tetragonal calcium rhodium nitride CaRhN (P4$_2$/mmc, No. 131), $\mathrm{Mn_{Rh}}$, 1-in-8 replacement by HSE06 (remark: doubtful: it includes the strain energy of another functional's geometry) → ΔE$_{sub}$ -0.4 eV
hexagonal intermetallic Ca$_2$VIr$_3$ (P6$_3$/mmc, No. 194), $\mathrm{Mo_{V}}$, 1-in-6 replacement by PBEsol → ΔE$_{sub}$ 0.5 eV
tetragonal intermetallic Hf$_5$PtZn$_4$ (P4/mmm, No. 123), $\mathrm{Al_{Zn}}$ (next to 8 Hf, 1 Pt and 5 Zn), 1-in-16 replacement by HSE06 (remark: doubtful: it includes the strain energy of another functional's geometry) → ΔE$_{sub}$ -0.1 eV
tetragonal intermetallic NdGa$_6$ (P4/nbm, No. 125), $\mathrm{Lu_{Nd}}$, 1-in-4 replacement by PBEsol → ΔE$_{sub}$ 0.6 eV
Ru, $\mathrm{Zr_{Ru}}$, 1-in-36 replacement by HSE06 → ΔE$_{sub}$ -0.4 eV
trigonal hafnium palladium telluride HfPdTe$_4$ (P-3m1, No. 164), $\mathrm{P_{Te}}$ (next to 3 Pd), 1-in-16 replacement by HSE06 (remark: doubtful: it includes the strain energy of another functional's geometry) → ΔE$_{sub}$ 0.8 eV
trigonal scandium carbide Sc$_3$C$_2$ (P-3m1, No. 164), $\mathrm{N_{C}}$, 1-in-14 replacement by PET-OMat-S (machine-learned potential) → ΔE$_{sub}$ -3.0 eV
rhombohedral ordered Ge$_{0.75}$Si$_{0.25}$ (R3m, No. 160), $\mathrm{Al_{Ge}}$ (site 1 of 6), 1-in-24 replacement by SevenNet-0 (machine-learned potential) → ΔE$_{sub}$ 0.0 eV